BeAl2SiAs4 in I-4 was studied in r2SCAN, where its heat of formation equals -0.4 eV atom⁻¹.
The (10-11) facet of trigonal BaSrCaMgSi2O8 in #156 was studied in r2SCAN, where its surface energy γ equals 1.3 J/m².